First-principles data

| Compound | Space group | System | Method | Remark | Average displacement of first-nearest-neighbor atoms away from the defect site [Å] | Largest displacement of a host atom [Å] |
|---|---|---|---|---|---|---|
| Y₃CoAl₃Si₂ | P31m | neutral vacancy on the Si sublattice (V(Si)), 27 atoms/cell | r2SCAN meta-GGA | - | 0.006 | 0.079 |
| YGaGe | P3m1 | neutral Ga-on-Ge antisite, 24-atom cell | r2SCAN meta-GGA | - | -0.042 | 0.052 |
| Fr2AgSbCl6 | Fm-3m | neutral Cl vacancy, 30-atom cell | r2SCAN meta-GGA | - | -0.099 | 0.373 |
| NbPtGe | P-6m2 | neutral Pt-on-Ge antisite, 36-atom cell | r2SCAN meta-GGA | - | 0.113 | 0.284 |
| ZrTi₂NiSi₄ | Pm | neutral vacancy on the Ni sublattice (V(Ni)), 32 atoms/cell | r2SCAN meta-GGA | - | -0.237 | 1.462 |
| V₃Pt₄Ni | Pmmm | neutral antisite vanadium on the Ni sublattice, 32 atoms/cell | r2SCAN meta-GGA | - | 0.003 | 0.046 |
| HfZrTaSi₆ | P2 | neutral vacancy on the Hf sublattice (V(Hf)), 36 atoms/cell | r2SCAN meta-GGA | - | -0.029 | 0.149 |
| RbScTe2 | P63/mmc | neutral Rb vacancy, 32-atom cell | r2SCAN meta-GGA | - | 0.002 | 0.022 |
| Cd6STe5 | P3m1 | neutral Cd vacancy (site 4 of 6), 36-atom cell | r2SCAN meta-GGA | - | -0.252 | 0.286 |
| RhNi | I4₁/amd | neutral vacancy on the Rh sublattice (V(Rh)), 36 atoms/cell | r2SCAN meta-GGA | - | -0.042 | 0.056 |
| Ca₂AgZn₅ | P2₁/m | neutral vacancy on the Zn sublattice (V(Zn)) (8-fold site), 32 atoms/cell | r2SCAN meta-GGA | - | -0.011 | 0.126 |
| Nb₃CN₂ | Cmc2₁ | neutral antisite N on the C sublattice (N(C)), 24 atoms/cell | r2SCAN meta-GGA | - | 0.010 | 0.016 |
| Y2Pt2Bi | P4/mbm | neutral Y vacancy, 30-atom cell | r2SCAN meta-GGA | - | 0.024 | 0.163 |
| RhPO₅ | C2/c | neutral vacancy on the O sublattice (V(O)) (site 2 of 3), 28 atoms/cell | r2SCAN meta-GGA | - | 1.307 | 1.338 |
| Mg₆La₂Si₃ | P31m | neutral vacancy on the Mg sublattice (V(Mg)) (7-fold site), 66 atoms/cell | r2SCAN meta-GGA | - | -0.046 | 0.132 |
| Hf4GaN2 | P21/m | neutral N-on-Ga antisite, 28-atom cell | r2SCAN meta-GGA | - | -0.167 | 0.257 |
| VCo₂Pt | R-3m | neutral vacancy on the Pt sublattice (v(Pt)), 36 atoms/cell | DFT (PBEsol) | doubtful | -0.060 | 0.103 |
| TiSi₅C₆ | R3 | neutral vacancy on the C sublattice (V(C)) (site 1 of 4), 48 atoms/cell | r2SCAN meta-GGA | - | -0.091 | 0.361 |
| Ag2CdGeS4 | I-42m | neutral Cd vacancy, 32-atom cell | r2SCAN meta-GGA | - | -0.226 | 0.260 |
| GaPSSe₃ | P1 | neutral vacancy on the P sublattice (V(P)), 36 atoms/cell | HSE06 hybrid DFT | - | -0.426 | 0.982 |
| RhCoZnGa | F-43m | neutral vacancy on the Ga sublattice (V(Ga)), 32 atoms/cell | r2SCAN meta-GGA | - | -0.002 | 0.048 |
| Sr₃Ir₄Sn₄ | I-42m | neutral antisite Sn on the Ir sublattice (Sn(Ir)), 33 atoms/cell | r2SCAN meta-GGA | - | 0.133 | 0.303 |
| YbCuPbSe₃ | Cmcm | neutral antisite Pb on the Yb sublattice (Pb(Yb)), 36 atoms/cell | r2SCAN meta-GGA | - | 0.118 | 0.138 |
| CsNa₂SbSe₄ | I-42m | neutral antisite Sb on the Na sublattice (Sb(Na)), 32 atoms/cell | r2SCAN meta-GGA | - | -0.028 | 0.312 |